[r2SCAN meta-GGA] monoclinic Au3CsSi (space group C2/m, #12): unscreened free-carrier plasma energy ħω_p = 3.14 eV, smallest principal Drude plasma energy ħω_p = 1.57 eV, solar energy absorption of an opaque layer = 58 %, light transmittance τv of a 10 nm layer = 42 %, width of the hyperbolic region = 0.00 eV, average interband contribution to Im(ε) in the 800–2500 nm range = 12
[r2SCAN meta-GGA] orthorhombic Al8Ag3Y3 (space group Immm, #71): unscreened free-carrier plasma energy ħω_p = 2.57 eV, smallest principal Drude plasma energy ħω_p = 2.18 eV, lowest plasmon energy = 13.97 eV, Q_LSP (−ε′/ε″) at 633 nm = 0.02, solar energy absorption of an opaque layer = 39 %, light transmittance τv of a 10 nm layer = 17 %
[r2SCAN meta-GGA] orthorhombic ZnNi2Co (space group Cmmm, #65): unscreened free-carrier plasma energy ħω_p = 5.88 eV, smallest principal Drude plasma energy ħω_p = 5.14 eV, lowest plasmon energy = 11.35 eV, Q_LSP (−ε′/ε″) at 633 nm = 0.47, solar energy absorption of an opaque layer = 32 %, light transmittance τv of a 10 nm layer = 22 %
[r2SCAN meta-GGA] orthorhombic Sn2Rh8Ti (space group Immm, #71): unscreened free-carrier plasma energy ħω_p = 3.13 eV, smallest principal Drude plasma energy ħω_p = 2.58 eV, Q_LSP (−ε′/ε″) at 633 nm = 0.30, solar energy absorption of an opaque layer = 32 %, light transmittance τv of a 10 nm layer = 14 %, width of the hyperbolic region = 0.00 eV